* Y3LaMg2 (space group P4/mmm): LDA DOS within ~0.4 eV of EF 1.216 states/eV per atom
* Al2Pt3La (space group P6/mmm): r2SCAN (remark: doubtful) DOS within ~0.4 eV of EF 0.399 states/eV per atom
* HfNb3S8 (space group C2/m): rVV10 DOS within ~0.4 eV of EF 0.539 states/eV per atom, G_Hill 30.07 GPa, polycrystalline Young's modulus (Hill) 73.91 GPa, Poisson's ratio νH in the Hill approximation 0.229
* NbTiZr4N6 (space group P3m1): HSE06 DOS within ~0.4 eV of EF 0.317 states/eV per atom
* Cu3Mg3S4Te2 (space group P3m1), at 4 gigapascals: HSE06 DOS within ~0.4 eV of EF 0.410 states/eV per atom
* CrNiCuS4 (space group I222): HSE06 DOS within ~0.4 eV of EF 0.373 states/eV per atom
* TiZrHfN3 (space group P6_3mc): HSE06 DOS within ~0.4 eV of EF 0.247 states/eV per atom
* ScGe (space group P2_1/m): r2SCAN DOS within ~0.4 eV of EF 0.476 states/eV per atom, highest phonon frequency at q = 0 for the cell used in the calculation 265.8 cm^-1